DFT results

optB88-vdW//rev-vdW-DF2 run on H/Ru(0001) (EtCp precoverage 1.9 nm⁻²), simulation cell of 1.59 nm² in the surface plane (remark: the same calculation in rev-vdW-DF2 missed its lab check on clean surfaces; the clean surface's cell may differ in width) finished: change in adsorption energy from the clean surface (positive if weaker) = 0.00 eV
ωB97X-D3(BJ) run on gas-phase oxidative addition Mo(CH2CHCH2)Cp(CO) + H2 → MoH2(CH2CHCH2)Cp(CO) finished: reaction entropy at 298 K and 1 bar = -129.4 J/(mol K), zero-point contribution to the reaction enthalpy = 19.0 kJ/mol
HSE06-D3//r2SCAN+rVV10 run on SiMe3(OMe) adsorbed on Si0.5Ge0.5(100)-(2×1), with one H on each dimer atom, coverage 0.82 per nm², intact (remark: not checked against measurements; one random arrangement of the alloy) finished: adsorption energy (negative if bound) = -0.49 eV
r2SCAN+rVV10 run on unsupported 12-cation-layer HfO2 (010) slab cleaved from the monoclinic P21/c phase, zero adsorbate coverage (remark: not checked against measurements) finished: mean bond length of O bound to 2 cations (at the surface) = 1.98 Å, mean Bader charge of O bound to 2 cations (at the surface) = -1.24 e, mean bond length of O bound to 4 cations (at the surface) = 2.21 Å, mean Bader charge of O bound to 4 cations (at the surface) = -1.37 e
rev-vdW-DF2 run on S-for-Te substitution in a freestanding 2H-phase MoTe2 monolayer (remark: not checked against measurements) finished: formation energy when neutral (from α-S and solid Te) = -0.98 eV
B2GP-PLYP-D3(BJ)//ωB97X-D3(BJ) run on gaseous CCl3O, name: trichloromethoxy radical finished: adiabatic electron affinity = 4.91 eV
rev-vdW-DF2 run on reaction CO* → C* + O* on Mo/Si-terminated tetragonal MoSi2(110) (remark: a much lower path may exist) finished: C-O distance in the transition state (breaking bond) = 1.87 Å, magnitude of the transition state's imaginary frequency (rigid slab) = 371 cm-1, net Bader charge on the adsorbate in the transition state = -2.33 e, zero-point correction to the forward barrier = -0.05 eV
r2SCAN+rVV10 run on polar orthorhombic (Pca21) HfO2 with Sr on 3.12% of the cation sites and compensating vacancies on 1.56% of the O sites, stress-free, one quasi-random Hf31SrO63 cell, single domain, axis 1 the long one and 3 along the polarization as counted from fluorite finished: clamped-ion piezoelectric constant e33 = 0.58 C/m², internal-strain part of the piezoelectric constant e33 = -1.97 C/m², clamped-ion elastic constant C33 = 441 GPa